Calculated properties

HfZrO4 (Pc), F on O's site next to Ta on Hf's site, an ordered alloy, in its lowest form at each charge / DFT-HSE06 (remark: the pair may not be bound; the supercell may bias an open shell's anisotropy; its two charges lie on unlike sites or axes; not checked against measurements) / CTL (+2/+1) referenced to the valence band edge, cell volume changed hydrostatically by -1.5%: 4.448 eV / CTL (+2/+1) referenced to the valence band edge, cell volume changed hydrostatically by +1.5%: 4.448 eV / thermodynamic transition level ε(+2/+1) relative to the valence band maximum under -2% biaxial strain in the (001) plane: 4.408 eV / thermodynamic transition level ε(+2/+1) relative to the valence band maximum under +2% biaxial strain in the (001) plane: 4.500 eV / Fermi level above E_V at which the stable charge state changes between +2 and +1, at -1% strain under uniaxial stress along [100]: 4.390 eV / Fermi level above E_V at which the stable charge state changes between +2 and +1, at +1% strain under uniaxial stress along [100]: 4.496 eV
GaP (gallium monophosphide), Zn_{Ga}-V_{P}, lowest-energy structure taken separately for each charge / DFT-HSE06 (remark: not checked against measurements) / CTL (0/-1) referenced to the valence band edge, cell volume changed hydrostatically by -1.5%: 1.524 eV / CTL (0/-1) referenced to the valence band edge, cell volume changed hydrostatically by +1.5%: 1.592 eV / thermodynamic transition level 0/-1 above the valence band edge for -2% biaxial strain on (001), in the most stable defect orientation: 1.363 eV / thermodynamic transition level 0/-1 above the valence band edge for +2% biaxial strain on (001), in the most stable defect orientation: 1.446 eV / ε(0/-1) − E_VBM for the lowest-energy orientation under [110] uniaxial stress at -1% strain: 1.464 eV / ε(0/-1) − E_VBM for the lowest-energy orientation under [110] uniaxial stress at +1% strain: 1.526 eV
β-trisilicon tetranitride (P6₃/m, #176), Si_{N}-Si_{N}, lowest-energy structure taken separately for each charge / DFT-HSE06 (remark: its two charges lie on unlike sites or axes; not checked against measurements) / CTL (0/-2) referenced to the valence band edge, cell volume changed hydrostatically by -1.5%: 4.803 eV / CTL (0/-2) referenced to the valence band edge, cell volume changed hydrostatically by +1.5%: 5.052 eV / thermodynamic transition level ε(0/-2) relative to the valence band maximum under -2% biaxial strain in the (001) plane: 4.206 eV / thermodynamic transition level ε(0/-2) relative to the valence band maximum under +2% biaxial strain in the (001) plane: 5.623 eV / ε(0/-2) − E_VBM for the lowest-energy orientation under [100] uniaxial stress at -1% strain: 4.678 eV / ε(0/-2) − E_VBM for the lowest-energy orientation under [100] uniaxial stress at +1% strain: 4.917 eV
BN (boron nitride) (F-43m, #216), Mg_{B}-Mg_{B}, lowest-energy structure taken separately for each charge / DFT-HSE06 (remark: the pair may not be bound; not checked against measurements) / CTL (-1/-2) referenced to the valence band edge, cell volume changed hydrostatically by -1.5%: 1.911 eV / CTL (-1/-2) referenced to the valence band edge, cell volume changed hydrostatically by +1.5%: 1.856 eV / thermodynamic transition level -1/-2 above the valence band edge for -2% biaxial strain on (001), in the most stable defect orientation: 1.891 eV / thermodynamic transition level -1/-2 above the valence band edge for +2% biaxial strain on (001), in the most stable defect orientation: 1.671 eV / ε(-1/-2) − E_VBM for the lowest-energy orientation under [110] uniaxial stress at -1% strain: 1.915 eV / ε(-1/-2) − E_VBM for the lowest-energy orientation under [110] uniaxial stress at +1% strain: 1.865 eV